Simulation summary

Crystal  Case  Method  Computed smallest valence-to-conduction band gap at the same k-point [eV]  expt.
karrooite (MgTi2O5)  (001) surface, 5.0 Å thick layer  PBEsol+U  3.464  bulk MgTi2O5 (pseudobrookite, Cmcm): band gap 3.4 eV